Simulation summary

With MACE-MPA-0 (machine-learned potential), we obtain for Mg6S3Se2Te (R3m, No. 160) an arithmetic mean of the Voigt and Reuss shear moduli of 16.61 GPa, an aggregate Young's modulus Y (VRH) of 44.73 GPa, a second-order elastic constant C11 of 72.26 GPa, a second-order elastic constant C12 of 38.19 GPa, a second-order elastic constant C13 of 33.43 GPa and a second-order elastic constant C33 of 82.99 GPa.